Simulation summary

When C2H5F6N2Bi in P21/c (at the lattice parameters of C2H5F6N2Sb) is calculated with LDA, the m_e* is 1.83 mₑ. We ran HSE06 on Pb2LiCuS2F2 in P-4m2 and found that its m_e* is 0.37 mₑ. We ran rVV10 on C12H8AuN5O3 in C2 (+1.5% biaxial strain in the (001) plane) (remark: doubtful) and found that its m_e* is 3.73 mₑ. When ScY2GaN4 in Cmmm (on the lattice of ScIn2GaN4) is calculated with HLE16, the m_e* is 0.33 mₑ. When Pb3BaO4 in P-62c is calculated with r²SCAN+rVV10, the m_e* is 0.34 mₑ. When C8H2Cl4O4 in C2/m (under 3 GPa) is calculated with HSE06+D3 (remark: doubtful), the m_e* is 1.98 mₑ. When ZrSiC2 in P3m1 is calculated with revTPSS, the m_e* is 0.32 mₑ. When W3CrO12 in Cm is calculated with r²SCAN (remark: doubtful), the m_e* is 0.93 mₑ. When SnZrSr2O6 in C2/m is calculated with SOGGA11, the m_e* is 0.53 mₑ. We ran GLLB-SC on delafossite CuScO2 in R-3m and found that its m_e* is 0.74 mₑ. We ran rVV10 on C4H9N5 in C2/c ((001) biaxial strain, ε_∥ = -1.5%, ε_⊥ = 0) (remark: doubtful) and found that its m_e* is 3.88 mₑ. We ran HSE06 on Pb2AgLiS3 in Cm and found that its m_e* is 0.30 mₑ. We ran PBEsol on CdPb4S4Te in I4/m and found that its m_e* is 0.22 mₑ. When Zn3Be3Se5Te in P3m1 is calculated with TASK, the m_e* is 0.41 mₑ. When Sr5N2Se2 in C2/m ((001) plane strained biaxially by +3%) is calculated with PBEsol, the m_e* is 0.22 mₑ. When Hg2Mg2S3Se in R3m is calculated with PBEsol+D3, the m_e* is 0.09 mₑ. We ran r²SCAN on AgCa2LiCl6 in R3 and found that its m_e* is 0.53 mₑ. We ran r²SCAN+rVV10 on C10H7Sb3 in P-1 (remark: doubtful) and found that its m_e* is 0.67 mₑ. We ran LAK on argyrodite Li6PSe5Cl and found that its m_e* is 0.34 mₑ. When Na8SF6 in R-3 (at the lattice parameters of Ag8SF6) is calculated with r²SCAN, the m_e* is 0.50 mₑ. When Sn3ZrSe8 in P-3m1 is calculated with r²SCAN+D3(BJ), the m_e* is 0.44 mₑ. When PO2 in Im-3 is calculated with r²SCAN+D3(BJ) (remark: doubtful), the m_e* is 6.52 mₑ. When PdCaO3 in P63/mmc (under 12 GPa) is calculated with r²SCAN, the m_e* is 0.81 mₑ. We ran r²SCAN+rVV10 on B2S2O9 in C2 (+1.5% biaxial strain in the (001) plane, other dimensions held) and found that its m_e* is 0.61 mₑ.